GGA-PBEsol predicts that Ti5Al2C3 MAX phase (+3% biaxial strain parallel to (0001), zero out-of-plane strain) has a mean density of states in a window of roughly ±0.2 eV centred on EF of 0.321 states/eV per atom, an elastic strain energy of 28.40 meV/atom and a mean biaxial stress (tension positive) of 11.15 GPa.

GFN1-xTB (tight binding) gives GeSi5 (P3m1) (+2% biaxial strain in the (0001) plane, other dimensions held) a conduction-band effective mass of 0.33 m_e.